Calculated properties

CuHgIS (space group Pna2₁) by r2SCAN+rVV10 -> maximum eigenvalue of the hole effective-mass tensor 3.05 mₑ, energy separation to the next band at the valence band maximum 0.08 eV, minimum energy separation to the next conduction band for states near the CBM 0.89 eV, closest approach in energy of the top valence band to the next lower band around the VBM 0.01 eV